compound, space group, case, functional, remark, result
monoclinic zirconium(IV) oxide, P21/c, "(Ca_Zr–Hf_Zr) defect complex, charge state -2", r²SCAN, "such values missed their lab check, which had only other elements", initial-state Zr 3d core-level binding energy shift relative to the pristine crystal for an atom 3.1 Å from the defect center -0.53 eV; initial-state Zr 3d core-level binding energy shift relative to the pristine crystal for an atom 4.3 Å from the defect center -0.48 eV
HfZrO4 (hafnium zirconate), Pc, "(F_O–Y_Zr) defect complex, ferroelectric orthorhombic phase with alternating (001) planes of Hf and Zr, q = 0, at the O site neighboring 2 Zr at 2.04–2.16 Å and 1 Hf at 2.13 Å", r²SCAN, "such values missed their lab check, which had only other elements", initial-state Zr 3d core-level binding energy shift relative to the pristine crystal for an atom 3.0 Å from the defect center 0.16 eV